formula & symmetry & system & theory & result \\
\hline
palladium hafnium sulfide Pd$_{2}$HfS$_{6}$ & P3m1, No. 156 & - & HSE06 & calculated electronic band gap 0.58 eV \\
copper manganese platinum oxide CuMnPt$_{2}$O$_{6}$ & Cmmm, No. 65 & - & r²SCAN+U & enthalpy of formation -1.06 eV per atom \\
AuCuSiTe$_{3}$ & Cc, No. 9 & temperature: 600, bands: hse06, carriers: electrons, doping: 19 & AMSET without the carriers' screening of phonons (r²SCAN's bands fitted to HSE06's, with spin-orbit coupling) & relative contribution of polar optical phonons to electron scattering in the pure crystal at 600 K 71 %; intrinsic electron–polar-phonon scattering rate at 600 K 33.0 per ps; AMSET-predicted Seebeck coefficient α at 600 K for 10¹⁹ cm⁻³ electron doping -316 μV/K \\
Li2Ga3N3H2 & R3m & - & HSE06 & magnetic moment per atom 0.00 μB per atom \\
K-Na-Bi compound K$_{3}$Na$_{3}$Bi$_{2}$ & P$\bar{4}$m2, No. 115 & - & r²SCAN+rVV10, quasi-harmonic to first order & α$_{V}$/3 at 300 K (r2SCAN) 38.5 ×10⁻⁶ K⁻¹; r2SCAN-calculated mean Grüneisen constant at 300 K 1.59; α$_{V}$ B$_{T}$ (300 K, r²SCAN) 2.00 MPa/K \\
indium tin selenide In$_{2}$SnSe$_{3}$ & P3m1, No. 156 & - & r2SCAN & enthalpy of formation -0.50 eV per atom \\
Ta$_{3}$C$_{2}$P & R3m, No. 160 & - & r2SCAN & magnetic moment per atom 0.00 μB per atom \\
calcium tantalum niobium nitride Ca$_{2}$TaNbN$_{4}$ & P2/m, No. 10 & - & r2SCAN & bulk modulus K 209 GPa \\